Simulation summary

crystal	space group	method	⟨q_Bader⟩(Li) [e]	⟨q_Bader⟩(Cu) [e]	⟨q_Bader⟩(H) [e]	⟨q_Bader⟩(C) [e]	⟨q_Bader⟩(O) [e]
C12H32CuLi2O18	P1	r2SCAN+rVV10	0.90	1.18	0.37	0.58	-1.22